Computed values

formula & case & method & remark & ¹⁷O NMR quadrupolar coupling parameter C_Q [MHz] & EFG asymmetry parameter η \\
\hline
amorphous InGaZnO₄ with a low mass density of 5.53 g cm⁻³ & O atom (neighbours Ga at 1.82 Å (which has 4 O), Ga at 1.84 Å (4 O), Zn at 1.97 Å (3 O); 2.66 Å from the defect) at an O vacancy (charge 0; the missing O was bonded to 2 Ga and 2 Zn; nearest metals Ga at 1.2 Å, Zn at 1.8 Å, Zn at 1.9 Å, Ga at 2.6 Å and Ga at 2.9 Å) & LAK on r²SCAN geometries & such values missed their lab check; a learned potential made the glass & 4.16 & 0.58 \\